Calculated properties

At the r2SCAN level, IrCu3Al6 (space group P3m1) shows a states at Fermi level with spin-orbit coupling of 0.16 per eV per atom and a cohesive energy with spin-orbit coupling of 4.40 eV/atom.
At the r2SCAN level, V6PtIn (space group Pm-3) shows a states at Fermi level with spin-orbit coupling of 0.97 per eV per atom.
At the r2SCAN level, PdAu3Al2 (space group C2/m) shows a states at Fermi level with spin-orbit coupling of 0.28 per eV per atom.
According to r2SCAN+rVV10, BaTiTe3 (space group P6_3/mmc) has a states at Fermi level with spin-orbit coupling of 0.34 per eV per atom.
At the r2SCAN level, ScWB4 (space group Immm) shows a states at Fermi level with spin-orbit coupling of 0.27 per eV per atom and a cohesive energy with spin-orbit coupling of 6.72 eV/atom.
According to r2SCAN, LaPdAu (space group Cmcm) has a states at Fermi level with spin-orbit coupling of 0.44 per eV per atom.
According to r2SCAN+rVV10, Sr3Ag2Bi3 (space group Cmcm) has a states at Fermi level with spin-orbit coupling of 0.30 per eV per atom.
At the r2SCAN level, SrMg2CuAu4 (space group R-3m) shows a states at Fermi level with spin-orbit coupling of 0.30 per eV per atom.